{"compound": "orthorhombic titanium rhodium silicide TiRhSi", "space_group": "Pnma, No. 62", "method": "TM", "formation enthalpy [eV/atom]": -1.05}
{"compound": "InSnSe3", "space_group": "P-1", "method": "DFT-HSE06", "remark": "doubtful: it includes the strain energy of another functional's geometry", "formation enthalpy [eV/atom]": -0.44}
{"compound": "tetragonal Ag2GaBO4", "space_group": "I-4, No. 82", "method": "r²SCAN+rVV10", "formation enthalpy [eV/atom]": -1.52}
{"compound": "monoclinic In3Ga3SSe5", "space_group": "Cm, No. 8", "method": "SevenNet-l3i5+D3(BJ) (machine-learned potential)", "formation enthalpy [eV/atom]": -0.53}
{"compound": "trigonal Ru2Co intermetallic", "space_group": "P-3m1, No. 164", "method": "DFT-HSE06", "remark": "doubtful: it includes the strain energy of another functional's geometry", "formation enthalpy [eV/atom]": 0.16}
{"compound": "orthorhombic TaVCu intermetallic", "space_group": "Cmmm, No. 65", "method": "BEEF-vdW", "formation enthalpy [eV/atom]": 0.07}
{"compound": "tetragonal HfMn2Pt9 intermetallic", "space_group": "P4/mmm, No. 123", "method": "PET-OMat-S (machine-learned potential)", "formation enthalpy [eV/atom]": -0.62}
{"compound": "monoclinic BaY2SeS2", "space_group": "C2/m, No. 12", "method": "DFT-PBEsol", "formation enthalpy [eV/atom]": -2.06}
{"compound": "rhombohedral Zn7S4Se3", "space_group": "R3m, No. 160", "method": "DFT-r2SCAN", "formation enthalpy [eV/atom]": -0.92}
{"compound": "orthorhombic manganese silicide Mn3Si", "space_group": "Pmmn, No. 59", "method": "PET-OMat-S (machine-learned potential)", "formation enthalpy [eV/atom]": -0.27, "experimental value": "Mn3Si (Fm-3m): formation enthalpy -25.6 kcal/mol (298 K)"}
{"compound": "tetragonal W2IrRh intermetallic", "space_group": "I4/mmm, No. 139", "method": "DFT-HSE06", "remark": "doubtful: it includes the strain energy of another functional's geometry", "formation enthalpy [eV/atom]": -0.29}
{"compound": "tetragonal europium nickel germanide EuNiGe3", "space_group": "I4mm, No. 107", "method": "DFT-HSE06", "remark": "doubtful: it includes the strain energy of another functional's geometry", "formation enthalpy [eV/atom]": -0.50}
{"compound": "triclinic Ag2B2SSe3", "space_group": "P1, No. 1", "method": "DFT-PBEsol", "formation enthalpy [eV/atom]": -0.12}
{"compound": "monoclinic cesium gold copper selenide Cs2AuCuSe2", "space_group": "C2/m, No. 12", "method": "DFT-r2SCAN", "formation enthalpy [eV/atom]": -0.89}
{"compound": "monoclinic Nb2Sn3S6Se4", "space_group": "Cm, No. 8", "system": "sheet, 1 ML", "method": "rVV10", "formation enthalpy [eV/atom]": -0.53}
{"compound": "trigonal magnesium yttrium nickel silicide MgYNi2Si2", "space_group": "P-3m1, No. 164", "method": "DFT (LDA)", "remark": "doubtful: it includes the strain energy of another functional's geometry", "formation enthalpy [eV/atom]": -0.70}
{"compound": "orthorhombic BaMg5Pt2 intermetallic", "space_group": "Immm, No. 71", "method": "GAM", "remark": "doubtful: it includes the strain energy of another functional's geometry", "formation enthalpy [eV/atom]": -0.22}
{"compound": "BaS3", "space_group": "Aea2", "method": "OFR2", "remark": "doubtful: it includes the strain energy of another functional's geometry", "formation enthalpy [eV/atom]": -1.21}
{"compound": "tetragonal lead cadmium sulfide Pb4CdS5", "space_group": "I4/m, No. 87", "method": "r²SCAN+SOC", "formation enthalpy [eV/atom]": -0.59}
{"compound": "rhombohedral cerium gallium oxide CeGaO3", "space_group": "R-3c, No. 167", "method": "DFT-r2SCAN", "remark": "doubtful: it includes the strain energy of another functional's geometry", "formation enthalpy [eV/atom]": -2.95}
{"compound": "tetragonal ordered GaAs0.6Sb0.4", "space_group": "I-4m2, No. 119", "method": "DFT-HSE06", "formation enthalpy [eV/atom]": -0.34}
{"compound": "cubic aluminum silicide Al12Si", "space_group": "Im-3, No. 204", "method": "DFT-r2SCAN", "formation enthalpy [eV/atom]": 0.13}
{"compound": "monoclinic zirconium titanium sulfide Zr2TiS6", "space_group": "C2/m, No. 12", "method": "PET-MAD-S 1.6+D3(BJ) (machine-learned potential)", "formation enthalpy [eV/atom]": -1.78}
{"compound": "orthorhombic strontium zinc oxide Sr2Zn3O5", "space_group": "Immm, No. 71", "method": "DFT-HSE06", "formation enthalpy [eV/atom]": -1.94}
{"compound": "tetragonal La2Y6AgAu3 intermetallic", "space_group": "I4mm, No. 107", "method": "DFT-r2SCAN", "formation enthalpy [eV/atom]": -0.52}
{"compound": "monoclinic CaZrAsPO8", "space_group": "Cm, No. 8", "method": "DFT-HSE06", "formation enthalpy [eV/atom]": -2.64}
{"compound": "orthorhombic Cd4SeTeS2", "space_group": "Amm2, No. 38", "method": "DFT-PBEsol", "formation enthalpy [eV/atom]": -0.51}
{"compound": "orthorhombic iridium indium bismuth oxide IrIn2BiO8", "space_group": "Cmmm, No. 65", "method": "DFT-HSE06", "remark": "not the ground state", "formation enthalpy [eV/atom]": -1.08}
{"compound": "monoclinic V2W5 intermetallic", "space_group": "C2/m, No. 12", "method": "DFT-r2SCAN", "formation enthalpy [eV/atom]": -0.09}
{"compound": "tetragonal ordered CdS0.2Se0.8", "space_group": "I-4, No. 82", "method": "DFT-HSE06", "formation enthalpy [eV/atom]": -0.77}
{"compound": "rhombohedral copper silver tin antimonide Cu2AgSn3Sb3", "space_group": "R3, No. 146", "method": "DFT-HSE06", "remark": "doubtful: it includes the strain energy of another functional's geometry", "formation enthalpy [eV/atom]": 0.13}
{"compound": "monoclinic lutetium niobium oxide LuNbO4", "space_group": "C2/m, No. 12", "method": "vdW-DF-cx", "remark": "doubtful: it includes the strain energy of another functional's geometry", "formation enthalpy [eV/atom]": -3.24}